{"compound": "CHNC* dissociation into CH* and CN* on Ru(10-11)", "method": "RPBE//rev-vdW-DF2", "activation barrier from the adsorbed reactant [eV]": 0.30}
{"compound": "dissociation of adsorbed MoO2F into adsorbed MoO2 and F on Mo(110)", "method": "rev-vdW-DF2", "remark": "this method missed its lab check", "activation barrier from the adsorbed reactant [eV]": 0.65}
{"compound": "CCCO* dissociation into C2* and CO* on Rh(211)", "method": "optB88-vdW//rev-vdW-DF2", "remark": "the same calculation in rev-vdW-DF2 missed its lab check", "activation barrier from the adsorbed reactant [eV]": 0.51}